{"formula": "Cs2ZrP2", "sg": "Ibam", "xc": "r²SCAN+rVV10", "per-atom electron population of the occupied Cs(5p) states": 6.0, "normalized first moment of the occupied Cs 5p projected density of states about the VBM [eV]": -9.41, "per-atom electron population of the occupied Zr(4d) states": 2.8, "per-atom electron population of the occupied P(3p) states": 4.2, "normalized first moment of the occupied P 3p projected density of states about the VBM [eV]": -1.58}
{"formula": "Zr3Ti2In3", "sg": "No. 193", "xc": "DFT (r2SCAN)", "per-atom electron population of the occupied Zr(4d) states": 3.0, "DOS-weighted average of E − E_F over occupied Zr 4d states [eV]": -1.23, "per-atom electron population of the occupied Ti(3d) states": 2.8, "DOS-weighted average of E − E_F over occupied Ti 3d states [eV]": -1.08, "per-atom electron population of the occupied In(5s) states": 1.1, "DOS-weighted average of E − E_F over occupied In 5s states [eV]": -5.79}
{"formula": "sperrylite (platinum diarsenide)", "xc": "DFT (r2SCAN)", "per-atom electron population of the occupied Pt(5d) states": 8.7, "normalized first moment of the occupied Pt 5d projected density of states about the VBM [eV]": -4.20, "per-atom electron population of the occupied As(4s) states": 1.7, "normalized first moment of the occupied As 4s projected density of states about the VBM [eV]": -11.20, "per-atom electron population of the occupied As(4p) states": 3.4, "normalized first moment of the occupied As 4p projected density of states about the VBM [eV]": -3.76}
{"formula": "LiAcAsH", "sg": "No. 129", "xc": "DFT (r2SCAN)", "per-atom electron population of the occupied Ac(6d) states": 1.9, "per-atom electron population of the occupied Ac(5f) states": 0.4, "normalized first moment of the occupied Ac 5f projected density of states about the VBM [eV]": -2.54, "per-atom electron population of the occupied As(4s) states": 1.5, "normalized first moment of the occupied As 4s projected density of states about the VBM [eV]": -9.74, "per-atom electron population of the occupied As(4p) states": 4.1}
{"formula": "PbSe3", "sg": "No. 11", "xc": "r²SCAN+rVV10", "per-atom electron population of the occupied Pb(6s) states": 1.9, "normalized first moment of the occupied Pb 6s projected density of states about the VBM [eV]": -7.30, "per-atom electron population of the occupied Pb(6p) states": 1.7, "per-atom electron population of the occupied Se(4p) states": 4.2, "normalized first moment of the occupied Se 4p projected density of states about the VBM [eV]": -3.05}
{"formula": "MnPd2Au", "sg": "No. 123", "xc": "DFT (r2SCAN)", "per-atom electron population of the occupied Mn(3d) states": 5.4, "DOS-weighted average of E − E_F over occupied Mn 3d states [eV]": -3.04, "per-atom electron population of the occupied Pd(4d) states": 9.4, "DOS-weighted average of E − E_F over occupied Pd 4d states [eV]": -2.48, "per-atom electron population of the occupied Au(5d) states": 9.7, "DOS-weighted average of E − E_F over occupied Au 5d states [eV]": -4.47}
{"formula": "C13H10BrNO", "sg": "P21", "xc": "r²SCAN+rVV10", "per-atom electron population of the occupied C(2p) states": 2.7, "normalized first moment of the occupied C 2p projected density of states about the VBM [eV]": -5.05, "per-atom electron population of the occupied H(1s) states": 0.7, "normalized first moment of the occupied H 1s projected density of states about the VBM [eV]": -6.19, "per-atom electron population of the occupied O(2p) states": 4.6, "normalized first moment of the occupied O 2p projected density of states about the VBM [eV]": -5.02}
{"formula": "Cr2CoC", "sg": "No. 62", "xc": "DFT (r2SCAN)", "per-atom electron population of the occupied Cr(3d) states": 5.0, "DOS-weighted average of E − E_F over occupied Cr 3d states [eV]": -2.46, "per-atom electron population of the occupied Co(3d) states": 7.7, "DOS-weighted average of E − E_F over occupied Co 3d states [eV]": -2.29, "per-atom electron population of the occupied C(2p) states": 3.5, "DOS-weighted average of E − E_F over occupied C 2p states [eV]": -5.18}
{"formula": "Au3Zn2Ga2", "sg": "C2/m", "xc": "DFT (r2SCAN)", "per-atom electron population of the occupied Ga(4p) states": 2.4, "DOS-weighted average of E − E_F over occupied Ga 4p states [eV]": -4.09}
{"formula": "La2Cu3Sn", "sg": "Fmmm", "xc": "DFT (r2SCAN)", "per-atom electron population of the occupied La(5d) states": 2.2, "DOS-weighted average of E − E_F over occupied La 5d states [eV]": -2.08, "per-atom electron population of the occupied La(4f) states": 0.2, "DOS-weighted average of E − E_F over occupied La 4f states [eV]": -1.57, "per-atom electron population of the occupied Cu(3d) states": 9.7, "DOS-weighted average of E − E_F over occupied Cu 3d states [eV]": -2.96}
{"formula": "La2Pt4GaSn3", "sg": "P-4m2", "xc": "DFT (r2SCAN)", "per-atom electron population of the occupied Ga(4s) states": 1.2, "DOS-weighted average of E − E_F over occupied Ga 4s states [eV]": -6.49, "per-atom electron population of the occupied Ga(4p) states": 2.1, "DOS-weighted average of E − E_F over occupied Ga 4p states [eV]": -3.10, "per-atom electron population of the occupied Sn(5s) states": 1.3, "DOS-weighted average of E − E_F over occupied Sn 5s states [eV]": -8.04}
{"formula": "Mg5NiPd6", "sg": "Immm", "xc": "DFT (r2SCAN)", "per-atom electron population of the occupied Ni(3d) states": 8.9, "DOS-weighted average of E − E_F over occupied Ni 3d states [eV]": -1.32, "per-atom electron population of the occupied Pd(4d) states": 9.6, "DOS-weighted average of E − E_F over occupied Pd 4d states [eV]": -3.28}
{"formula": "Nb4Ru5Ir4", "sg": "No. 87", "xc": "DFT (r2SCAN)", "per-atom electron population of the occupied Nb(4d) states": 4.1, "DOS-weighted average of E − E_F over occupied Nb 4d states [eV]": -3.01, "per-atom electron population of the occupied Ru(4d) states": 7.2, "DOS-weighted average of E − E_F over occupied Ru 4d states [eV]": -2.81, "per-atom electron population of the occupied Ir(5d) states": 7.9, "DOS-weighted average of E − E_F over occupied Ir 5d states [eV]": -3.39}
{"formula": "Sc3Ir4P4", "sg": "No. 71", "xc": "DFT (r2SCAN)", "per-atom electron population of the occupied Sc(3d) states": 2.0, "DOS-weighted average of E − E_F over occupied Sc 3d states [eV]": -2.86, "per-atom electron population of the occupied Ir(5d) states": 8.0, "DOS-weighted average of E − E_F over occupied Ir 5d states [eV]": -3.76, "per-atom electron population of the occupied P(3p) states": 3.6, "DOS-weighted average of E − E_F over occupied P 3p states [eV]": -5.44}
{"formula": "C14H12Br2S3", "sg": "P21212", "xc": "r²SCAN+rVV10", "per-atom electron population of the occupied C(2p) states": 3.1, "per-atom electron population of the occupied H(1s) states": 0.7, "normalized first moment of the occupied H 1s projected density of states about the VBM [eV]": -5.68, "per-atom electron population of the occupied S(3p) states": 4.1, "normalized first moment of the occupied S 3p projected density of states about the VBM [eV]": -2.86, "per-atom electron population of the occupied Br(4p) states": 5.1}
{"formula": "Ti6Ga2C", "sg": "No. 123", "xc": "DFT (r2SCAN)", "per-atom electron population of the occupied Ti(3d) states": 2.9, "DOS-weighted average of E − E_F over occupied Ti 3d states [eV]": -1.75, "per-atom electron population of the occupied Ga(4s) states": 1.2, "DOS-weighted average of E − E_F over occupied Ga 4s states [eV]": -7.07, "per-atom electron population of the occupied Ga(4p) states": 2.7, "DOS-weighted average of E − E_F over occupied Ga 4p states [eV]": -2.58}